Simulation summary

crystal; symmetry; system; method; V/N [Å³/atom]
CuSb₃Ta₂; P-4m2, no. 115; -; r2SCAN; 19.7
GaTiZn; P6₃/mmc, no. 194; -; PBEsol; 14.8
CuInPd; P-6m2, no. 187; -; PBEsol; 15.6
A15 CoV₃; -; biaxial ε∥ = +1%, (110) plane; r2SCAN; 12.4
SrZn2Au2Al2; R-3m; -; r2SCAN; 20.6
K2PbCl4; C2/m; -0.8% biaxial strain in the (001) plane; PBEsol; 30.2
C₂Cr₃N₃Ta₂; P3m1, no. 156; biaxial ε∥ = -0.75%, (0001) plane; PET-OMAD-S (machine-learned potential); 9.1
NiO₆PbPt₂; Cmmm, no. 65; -; MACE-MPA-0 (machine-learned potential); 12.5